## Sc4Au2TlCd [P4/mmm], superlattice, 1/1 stacking
r2SCAN results
E_form: -0.61 eV/atom

## BaSrMg2Co2Ga4 [P4/mmm], superlattice, 1/1 stacking
PBEsol results
E_form: -0.29 eV/atom

## Y2NiRh [Pmma], superlattice, 1/1 stacking
r²SCAN+rVV10 results
E_form: -0.52 eV/atom

## CuAgSc2S4 [I-4], superlattice, 1/1 stacking
MACE-MPA-0 (machine-learned potential) results
E_form: -1.12 eV/atom

## Pt2Mo-type MoNi2 [Immm]
r2SCAN results
E_form: -0.04 eV/atom

## Pd2B [Pnnm]
MS2 results
remark: doubtful: it includes the strain energy of another functional's geometry
E_form: -0.19 eV/atom

## beta-RbCuC2
RPA@r²SCAN results
E_form: 0.20 eV/atom

## Zr8Cu2AsP [P422], superlattice, 1/1 stacking
optB86b-vdW results
remark: doubtful: it includes the strain energy of another functional's geometry
E_form: -0.55 eV/atom

## MnCoFe2Al8 [P4/mmm], superlattice, 1/1 stacking
BEEF-vdW results
E_form: -0.35 eV/atom

## Ti2Rh [C2/m]
r²SCAN+SOC results
remark: doubtful: it includes the strain energy of another functional's geometry
E_form: -0.54 eV/atom

## AlB2-type CaSi2 [P6/mmm]
RPA@r²SCAN results
E_form: -0.21 eV/atom
lab value: CaSi2 (C12, R-3m): formation enthalpy = -151 kJ/mol, or -0.522 eV/atom (298 K)

## ScNi4Au [F-43m]
WC results
remark: doubtful: it includes the strain energy of another functional's geometry
E_form: -0.40 eV/atom

## DyH3 [P63/mmc]
r2SCAN results
E_form: -0.59 eV/atom

## Nb2Mo4Co3Ru3 [Pmm2], 1 + 1 superlattice
MACE-MPA-0 (machine-learned potential) results
E_form: 0.16 eV/atom

## SrAsH [R3m]
SCAN+rVV10 results
E_form: -0.85 eV/atom

## Pd3Al [Pm-3m]
PET-OMat-S (machine-learned potential) results
E_form: -0.62 eV/atom